| crystal | space group | case | functional | remark | result |
|---|---|---|---|---|---|
| IrCoPbO6 | No. 149 | neutral Co interstitial, 27-atom supercell | DFT (r2SCAN) | - | spin polarisation near the Fermi level -1.32 %; net spin moment of the cell 4.077 μB; largest spin moment on one atom 0.606 μB |
| ZrCoPt2(100) | No. 139 | film 3.9 angstroms in thickness | DFT-PBEsol | doubtful | spin polarisation near the Fermi level -27.41 % |
| Ho2SbO2(100) | No. 139 | film 3.8 angstroms in thickness | DFT-PBEsol | doubtful | spin polarisation near the Fermi level -51.74 % |
| Ti4Ir2Co4NiPtAl4 | No. 121 | - | DFT-PBEsol | - | spin polarisation near the Fermi level 12.08 %; largest spin moment on one atom 0.844 μB; energy of mixing from Ti2IrCo2PtAl2 and Ti2IrCo2NiAl2 in the P-4m2 structure 0.414 meV/atom |